DFT results

TaCo2Pd [R-3m, #166] | r2SCAN | theoretical density: 12.79 g/cm3 | E_hull (compound itself excluded from the hull): 70 meV per atom | cohesive energy per atom: 5.54 eV atom⁻¹ | N(EF): 0.51 per eV per atom
Fe5Sn7 [I4mm, #107] | r2SCAN | theoretical density: 7.88 g/cm3 | E_hull (compound itself excluded from the hull): 156 meV per atom | cohesive energy per atom: 3.69 eV atom⁻¹ | N(EF): 0.51 per eV per atom
Ge3P4 [P-43m, #215] | r2SCAN | theoretical density: 3.98 g/cm3 | E_hull (compound itself excluded from the hull): 45 meV per atom | cohesive energy per atom: 3.57 eV atom⁻¹
Ti2CrPd [Fm-3m, #225] | r2SCAN | theoretical density: 7.28 g/cm3 | E_hull (compound itself excluded from the hull): 158 meV per atom | cohesive energy per atom: 4.42 eV atom⁻¹ | N(EF): 0.43 per eV per atom
alpha-iron(II) sulphate | r2SCAN+U+rVV10 | theoretical density: 3.69 g/cm3 | E_hull (compound itself excluded from the hull): -69 meV per atom; vs measured: density = 3.65 g/cm³ (α, CrVO4 type, powder, X-ray density)
platinum sesquisulfide (Pt2S3) [Pmmn, #59] | rev-vdW-DF2 | theoretical density: 7.71 g/cm3 | E_hull (compound itself excluded from the hull): 228 meV per atom | N(EF): 0.44 per eV per atom
HfCrSi [Pnma, #62] | r2SCAN | theoretical density: 9.04 g/cm3 | E_hull (compound itself excluded from the hull): -27 meV per atom | cohesive energy per atom: 5.44 eV atom⁻¹ | N(EF): 0.53 per eV per atom
Dy4HgS2 [Cmcm, #63] | r2SCAN | theoretical density: 8.88 g/cm3 | E_hull (compound itself excluded from the hull): 2 meV per atom | N(EF): 0.63 per eV per atom
HfCu4Si2 [P42/mnm, #136] | r2SCAN | theoretical density: 8.74 g/cm3 | E_hull (compound itself excluded from the hull): -14 meV per atom | cohesive energy per atom: 4.80 eV atom⁻¹ | N(EF): 0.32 per eV per atom
Ra8Bi4O17 [Cm, #8] | r2SCAN | theoretical density: 8.78 g/cm3 | E_hull (compound itself excluded from the hull): -3 meV per atom | cohesive energy per atom: 4.47 eV atom⁻¹
CaCd2Sb2 [P-3m1] | r2SCAN+rVV10 | theoretical density: 5.94 g/cm3 | E_hull (compound itself excluded from the hull): -56 meV per atom | cohesive energy per atom: 2.67 eV atom⁻¹
Cu2HgGeTe2Se2 [C2, #5] | r2SCAN+rVV10 | theoretical density: 6.63 g/cm3 | E_hull (compound itself excluded from the hull): 21 meV per atom | cohesive energy per atom: 3.12 eV atom⁻¹
SrCu2S2 [P-3m1, #164] | r2SCAN | theoretical density: 5.00 g/cm3 | E_hull (compound itself excluded from the hull): 40 meV per atom | cohesive energy per atom: 4.18 eV atom⁻¹
Mg2Pt3O8 [P63mc] | r2SCAN | theoretical density: 8.57 g/cm3 | E_hull (compound itself excluded from the hull): 25 meV per atom | cohesive energy per atom: 4.67 eV atom⁻¹
ScCrO3 [Pnma] | r2SCAN+U | theoretical density: 4.83 g/cm3 | E_hull (compound itself excluded from the hull): 23 meV per atom
Fe6CoGe [P4/mmm, #123] | r2SCAN | theoretical density: 8.17 g/cm3 | E_hull (compound itself excluded from the hull): 31 meV per atom | cohesive energy per atom: 4.64 eV atom⁻¹ | N(EF): 0.56 per eV per atom